Compound, Symmetry, Case, Method, Remark, Result
m-ZrO2, -, "substitutional chlorine impurity at the oxygen site, O site in a shell of 3 Zr, mean radius 2.09 Å, charge states +3 and +2 with net moments of 0 μB and 1 μB respectively, the +2 state being metastable", HSE06, it has rearranged away from the named sites; the same atoms are lower as another defect; one charge is never the lowest (negative U); such energies were too low in their lab check, vertical emission energy for radiative electron capture at charge state +3 0.98 eV
ordered Hf0.5Zr0.5O2, No. 7, "pair made of an oxygen monovacancy and an interstitial hydrogen atom, O site, CN = 1 Hf + 2 Zr, ⟨d⟩ = 2.11 Å, M = 0 μB (q = +1) and 1 μB (q = 0)", HSE06, one charge is never the lowest (negative U); the host also self-traps holes; such energies were too low in their lab check, "vertical luminescence energy for valence-band hole capture, initial defect charge 0 4.06 eV"
β-Ga2O3, C2/m, "Au on Ga's site, on the Ga site with 6 O neighbours at a mean 2.00 Å, net spin 1 μB at charge +1 and 0 μB at charge 0", r²SCAN, such energies were too low in their lab check, vertical emission energy for radiative electron capture at charge state +1 0.54 eV; vertical photoionization energy for electron emission from charge state 0 2.62 eV
wurtzite GaN, P63mc, "interstitial Ta, net spin 1 μB at charge +2 and 0 μB at charge +1, in a metastable form at charge +2", DD-r2SCAN, the same atoms are lower as another defect; such values missed their lab check, "vertical emission energy for radiative electron capture at charge state +2 0.65 eV; vertical photoionization energy for electron emission from charge state +1 2.27 eV; vertical luminescence energy for valence-band hole capture, initial defect charge +1 1.42 eV; vertical hole photoionization energy of the defect in charge state +2 3.04 eV"
4H-SiC, No. 186, "pair made of antisite silicon on the carbon sublattice and an interstitial fluorine atom, at the h site of C, total magnetic moment 1 μ_B for q = 0 and 0 μ_B for q = -1", r²SCAN, one charge is never the lowest (negative U); such energies were too low in their lab check, "vertical emission energy for radiative electron capture at charge state 0 1.08 eV; vertical photoionization energy for electron emission from charge state -1 2.19 eV; vertical luminescence energy for valence-band hole capture, initial defect charge -1 0.41 eV; vertical hole photoionization energy of the defect in charge state 0 1.52 eV"